Simulation summary

Task: estimate the HSE06 ΔSCF on r2SCAN+rVV10 geometries result for a Hf atom (in F4Hf; bonded to 4 F, and to Cl of the surface) of reacted HfF4 (turned into ClF4Hf (with Cl from the slab, on Si)) on Si(100)-(2×1):Cl with Cl–Si–Si–Cl dimers (coverage 0.85 per nm²) (remark: not checked against measurements; other products may be lower; less sure, as electrons probably drifted into a level that the hole pulls down; less sure for a transition metal in a compound).
Answer: Hf 4f7/2 core-level shift with respect to Hf bound to 4 F atoms in gaseous HfF₄ -2.28 eV

Task: estimate the rev-vdW-DF2//r2SCAN+rVV10 result for the reaction SiMe3(NMe2) → SiMe3* + NMe2* (SiMe3(NMe2) = (dimethylamino)trimethylsilane) on Ru(0001), with a quarter layer of O in hcp hollows (2×2) (1.01 nm² cell) (remark: not checked against measurements).
Answer: adsorbed-product state energy with respect to the isolated reactants (with annealing of the surface) -1.84 eV

Task: estimate the scalar-relativistic r2SCAN result for a two-atom system of uncharged Se and Ba in free space (lowest electronic state found, positive if the Ba end is positive).
Answer: electric dipole moment μ(r = 2.2 Å) 7.08 D and electric dipole moment μ(r = 2.4 Å) 8.94 D

Task: estimate the transition-state theory on r2SCAN+rVV10 result for the reaction BCl3 → BCl2* + Cl* (opening one of the surface's Si-O bonds) on dried amorphous SiO2, with strained, exposed Si and 1.4 free OH per nm² (1.45 nm² cell, gas at 10 Pa) (remark: this method missed its lab check on sticking probabilities; one patch of a glass that a learned potential made; the product can fall back, so it assumes a further step that takes 1 s; the slab has a lower form).
Answer: lg(r_net / s⁻¹) per site, competing pathways excluded, T = 150 °C 3.4, lg(r_net / s⁻¹) per site, competing pathways excluded, T = 250 °C 2.8, lg(r_net / s⁻¹) per site, competing pathways excluded, T = 350 °C 1.4 and lg(r_net / s⁻¹) per site, competing pathways excluded, T = 450 °C -0.5

Q: What does RPBE ΔSCF on r2SCAN+rVV10 geometries give for a C atom (bonded to 3 H and N) of intact adsorbed MeNH2 on bare NiAl(110) (coverage 1.08 per nm²) (remark: not checked against measurements)?
A: The core-level C 1s binding-energy shift (relative to C bonded to 3 H and N in gaseous MeNH2, after adding the adsorbate-free surface's work function) is -0.71 eV.

Task: estimate the LAK on r2SCAN geometries result for an In atom (bonded to 5 O; 2.63 Å from the defect) at interstitial H (charge +1; as a hydroxyl; nearest metals In at 2.6 Å, In at 2.7 Å, Zn at 3.0 Å, Zn at 3.6 Å and Zn at 3.8 Å) in a-InGaZnO₄ at a low density of 4.75 g/cm³ (remark: such values missed their lab check, which had only other elements; a learned potential made the glass).
Answer: ¹¹⁵In nuclear quadrupole coupling constant (C_Q) 316 MHz

Task: estimate the r2SCAN on r2SCAN+rVV10 geometries result for a substrate-free HfO₂ film 4 cation layers thick, cut parallel to the (001) plane of the tetragonal P42/nmc crystal (indexed on a 3.6 × 3.6 × 5.2 Å cell, with 2 H2O taken up on each face per 25 Å² cell) (remark: not checked against measurements; the film left that phase as it relaxed, and what it became depends on the search; sensitive to the arrangement of H).
Answer: vacuum-level difference ΔE_vac between the two sides (absolute value) 0.00 eV

Task: estimate the B2GP-PLYP-D3(BJ)//ωB97X-D3(BJ) result for the gas-phase electron-impact dissociative ionization Ni(CO)₃(PH₃) + e⁻ → PH₃⁺ + Ni(CO)₃ + 2e⁻ (remark: not checked against measurements).
Answer: minimum energy thermochemically required for the reaction at 0 K 11.16 eV